Calculated properties

* α-cristobalite SiO2(101) with 4.9 single silanols per nm², band of the O-H stretch of hydrogen-bonded OH bonded to Si (2 modes per cell) at the reacting site before the step Hf-O-H* + TiCl4 → Hf-O-TiCl3* + HCl (earlier: HfCl4 binds at O-H and loses Cl as HCl, then H2O replaces the grafted group's Cl with OH, releasing HCl (three times)), 1.6 nm² cell: rev-vdW-DF2 (remark: not checked against measurements) per-cell infrared absorption intensity for light polarized normal to the surface 440 km/mol